Computed values

formula & space group & functional & shear modulus (Hill average) [GPa] & Young's modulus (Hill average) [GPa] & elastic constant C11 [GPa] & elastic constant C12 [GPa] & elastic constant C44 [GPa] & Poisson's ratio (Hill average) \\
\hline
K2VNbO6 & Fm-3m & MACE-MPA-0 (machine-learned potential) & 105.4 & 261.6 & 337.1 & 84.03 & 93.21 & 0.241 \\